Simulation summary

crystal, space group, case, functional, remark, result
Si, Fd-3m, "Ag substituting for Si at the Lomer dislocation, Burgers vector 1/2⟨110⟩, line along ⟨110⟩, glide plane (001), core structure: 5/7 ring, one defect per 15.4 Å of line", HSE06 on r²SCAN geometries, "the same calculation in r2SCAN missed its lab check; may be much too strong, as the cell's other dislocations add to the shear; the crystal between the cell's cores is strongly sheared", "binding energy to the dislocation (positive if they attract, Fermi level 0.23 eV above the valence band) 1.20 eV; binding energy to the dislocation (positive if they attract, Fermi level 0.93 eV above the valence band) 1.74 eV"
amorphous HfO2 with 6.7 OH per nm², -, "O atom (in C4H10O3P; bonded to P, and to Hf of the surface) of reacted BuPO3H2 (split into C4H10O3P (on Hf) and H (on O)), coverage 0.42 per nm²", HSE06 ΔSCF on r²SCAN+rVV10 geometries, "its lab check passed, but had no case like this; one small patch, and a learned potential made the glass; other products may be lower", "core-level O 1s binding energy (from the vacuum level of the adsorbate-free surface, calibrated to one measured line) 535.74 eV; core-level O 1s binding-energy shift (relative to the substrate's own line) 1.39 eV"
CoCl on Co/Si-terminated CoSi(100) in the presence of preadsorbed silicon (13.7 × 10¹⁴ atoms/cm²), -, cell cross-section 1.17 nm^2, RPBE//rev-vdW-DF2, "the same calculation in rev-vdW-DF2 missed its lab check on clean surfaces; the surface itself rearranges; the layer rearranges into a higher form than its reference, and a lower one may exist", "formation energy (against Co(s), HCl(g) and H2(g)) -1.34 eV; change in adsorption energy from the clean surface (positive if weaker) -0.75 eV"
zinc-blende Si₀.₅Ge₀.₅, -, "Au_Si center, an ordered alloy, charge 0, spin 1/2, about Cs symmetry, nucleus: Si with 4 Ge at 2.39 to 2.40 Å, 4.64 Å from the atom with the most spin, mean of 2 alike", DD-PBE0 on HSE06 geometries, not the lowest state that a search found; the ground state is unsure; sensitive to the k-mesh, net spin on the atom (in its Voronoi cell) 0.021 electrons
the gas-phase dissociative ionization e⁻ + TaF4(SMe) → TaF4 + SMe⁺ (rearranged) + 2 e⁻, -, -, r²SCAN-D4//ωB97X-D3(BJ), not checked against measurements, thermochemical threshold energy at 0 K 11.28 eV
β-Ga2O3, C2/m, "Ca on Ga's site next to interstitial Ga, charge +1, spin 1/2, on the Ga site with 6 O at a mean 2.00 Å, about C1 symmetry, nucleus: O with 3 Ga at 1.86 to 1.99 Å, 2.96 Å from the atom with the most spin", DFT-HSE06, this charge is never the stable one, principal ¹⁷O hyperfine value (smallest in size) -73.9 MHz; principal ¹⁷O hyperfine value (middle in size) -74.1 MHz; principal ¹⁷O hyperfine value (largest in size) -114 MHz; core-polarization part of the isotropic ¹⁷O hyperfine coupling 9.90 MHz
ordered In₀.₂₅Al₀.₇₅P, P-43m, "Sn_In center, chemically ordered alloy", DFT-r2SCAN, -, Bader charge of the Sn atom (defect charge +1) 1.07 e
Ca₂Pt₂Cd, Immm, -, r²SCAN+SOC, not checked against measurements, "product ρλ of resistivity and mean free path (constant mean free path, along a) 12.2 ×10⁻¹⁶ Ω m²; product ρλ of resistivity and mean free path (constant mean free path, along b) 16.3 ×10⁻¹⁶ Ω m²; product ρλ of resistivity and mean free path (constant mean free path, along c) 23.0 ×10⁻¹⁶ Ω m²; product ρλ of resistivity and mean free path (constant mean free path, averaged over directions) 16.0 ×10⁻¹⁶ Ω m²"